formula & case & functional & remark & molecular adsorption energy, E(surface + molecule) − E(surface) − E(molecule) [eV] \\
\hline
clean TiN(100) & H2O adsorbed on a full inhibitor layer of pyridine (bound by pyridine → C5H4N* + ½ H2; 4.5 per nm²), 1.78 nm² supercell & optB88-vdW//r²SCAN+rVV10 & r2SCAN+rVV10 missed its lab check on layers' densities and losses & -0.89 \\
amorphous Si₃N₄ surface with 4.3 F atoms and 4.3 NH groups per nm² & tricarbonyl(trimethylenemethane)ruthenium adsorbed, 1.16 nm² supercell & ωB97M-V//r²SCAN+rVV10 & not checked against measurements; one patch of a glass that a learned potential made; the slab has a lower form & -0.73 \\
bare Cu(111) & HfI4 adsorbed on a full inhibitor layer of 3-hexyne (bound by hexyne → C6H9* + ½ H2; 2.7 per nm²), 1.48 nm² cell & optB88-vdW//r²SCAN+rVV10 & not checked against measurements; the inhibitors move aside, over an unknown barrier & -1.30 \\
bare tungsten(110) & (cyclopentadienyl)trimethoxohafnium adsorbed on a full inhibitor layer of acetylacetone (enol) (bound by Hacac → C5H7O2* + ½ H2; 2.7 per nm²), 1.48 nm² supercell & rev-vdW-DF2//r²SCAN+rVV10 & not checked against measurements & -0.55 \\